Calculated properties

K2Hg2NiBr8 in C2/m; r2SCAN+U+rVV10 shifted to the HSE06 gap; computed excess of the optical onset over the energy gap 0.41 eV; threshold energy for direct absorption of 10 per micrometer 3.78 eV; direct optical absorption coefficient α at λ = 589 nm 0.00 per μm; photovoltaic efficiency limit of a 0.5 μm film from direct optical transitions 3.8 %
WOBr4 in I4; r2SCAN+rVV10; u_rms,∥c(W, 298 K) 0.076 Å; root mean square atomic displacement (W, ⊥ c, 298 K) 0.115 Å; u_rms,∥c(O, 298 K) 0.080 Å; root mean square atomic displacement (O, ⊥ c, 298 K) 0.136 Å; u_rms,∥c(Br, 298 K) 0.146 Å; root mean square atomic displacement (Br, ⊥ c, 298 K) 0.134 Å
CdPtGeO5 in C2/c, Sb at the Ge position, reservoirs: phases into which the host would decompose; r2SCAN with HSE06 band edges (remark: further charges may be stable); defect formation enthalpy with the Fermi energy at midgap 2.44 eV
Co3RuAl4 in P4/mmm; r2SCAN; real part of the dielectric function at 633 nm -0.37
NaLi3SiO4 in I41/a, O vacancy defect, on the 16f position with (x, y, z) = (0.1, 0.41, 0.45); r2SCAN with HSE06 band edges (remark: further charges may be stable); transition level ε(+2/0) measured from the VBM 3.56 eV; transition level ε(+2/0) measured down from the CBM 2.91 eV
CdO in P3m1, conduction electrons; r2SCAN + spin-orbit coupling (remark: The undoped crystal's own electrons and holes change the coefficient by 10 μV/K or more up to 10¹⁸ per cm³ at 300 K, up to 10¹⁸ at 600 K and up to 10¹⁹ at 900 K, and the second set's often at heavier doping and lower temperature too. Those values hang on the gap, and on giving electrons and holes the same relaxation time. r2SCAN usually makes a gap too narrow. HSE06 gives these bands a gap of 1.04 eV); (S²σ/τ)_max at T = 900 K 5.4 ×10¹⁰ W/(m K² s)
Rb2Li2SiO4 in P-1, Li antisite on the Rb site, crystallographic site 2i, (x, y, z) = (0.29, 0.73, 0.02); r2SCAN with HSE06 band edges; transition level ε(0/−1) measured down from the CBM 0.11 eV
La2AgCuO2S2 in P-4m2; r2SCAN + spin-orbit coupling; undoped thermopower at 900 K with ∇T along a -486 μV K⁻¹; intrinsic Seebeck coefficient along the c axis at 900 K -887 μV K⁻¹
GeSeS in Pmm2; r2SCAN + spin-orbit coupling (remark: The undoped crystal's own electrons and holes change the coefficient by 10 μV/K or more up to 10¹⁹ per cm³ at 600 K and up to 10²⁰ at 900 K, and the second set's often at heavier doping and lower temperature too. Those values, of which some even have their sign reversed, hang on the gap, and on giving electrons and holes the same relaxation time. r2SCAN usually makes a gap too narrow. HSE06 gives these bands a gap of 0.92 eV); undoped thermopower at room temperature with ∇T along a 0 μV K⁻¹
Au14GeSb in Amm2; r2SCAN; ηQ(Ge) 0.10
Be4Te3Se in P-4m2, interstitial Te, in the growth that favours it most; r2SCAN with HSE06 band edges; defect formation enthalpy with the Fermi energy at midgap 2.97 eV
Rb2K2P3 in Cmcm; r2SCAN+rVV10 shifted to the HSE06 gap; direct optical absorption coefficient α at λ = 589 nm 9.2 per μm